Formula, Space group, Case, Theory, Largest local spin magnetic moment μ_spin [Bohr magnetons]
wolframite-type FeMoO₄(001), P2/c, t_film = 7.3 Å, HSE06, 4.042